{"formula": "Nb3Zr3N4", "sg": "R32", "xc": "GGA-PBEsol", "minimum optical phonon frequency ω_min at the Γ point (imaginary modes negative) [cm⁻¹]": 152.8, "phonon-limited basal-plane resistivity at 300 K [micro-ohm cm]": 94.63, "300 K lattice-scattering resistivity along c [micro-ohm cm]": 135.5, "dimensionless electron–phonon coupling λ_el-ph": 0.813, "mean free path of electrons at 300 K [nm]": 1.893}
{"formula": "V2YLaO8", "sg": "I-4m2", "case": "at 12 GPa", "xc": "M06-SX", "mean atomic volume [A^3/atom]": 13}